Calculated properties

## C9H12N2O2S [P21]
r2SCAN+rVV10 results
energy above the convex hull: 195 meV per atom
cohesive energy: 4.66 eV atom⁻¹
mass density: 1.49 g/cm³